Computed values

r2SCAN gives elpasolite (K2NaAlF6) a bulk modulus B0 of 54 GPa.

r2SCAN gives LaScGa4 in P6/mmm a bulk modulus B0 of 77 GPa.

r2SCAN+rVV10 predicts that CaC in C2/m has a bulk modulus B0 of 32 GPa.

r2SCAN predicts that Ca2Cu3 in Cmce has a bulk modulus B0 of 57 GPa.

r2SCAN gives Ag7Ga3 in C2/m a bulk modulus B0 of 95 GPa.

r2SCAN gives HfZn2Sn in P4/mmm a bulk modulus B0 of 106 GPa.

r2SCAN predicts that Sr2RhPt3In4 in P-4m2 has a bulk modulus B0 of 90 GPa.

r2SCAN predicts that V2Au in C2/m has a bulk modulus B0 of 154 GPa.

r2SCAN gives YNiRu2B in P4/mmm a bulk modulus B0 of 190 GPa.

r2SCAN gives antiperovskite Ti3TlN a bulk modulus B0 of 153 GPa.

r2SCAN gives WCrAsO in P4/nmm a bulk modulus B0 of 118 GPa.

r2SCAN predicts that Ce3ZnAlS7 in P6_3 has a bulk modulus B0 of 57 GPa.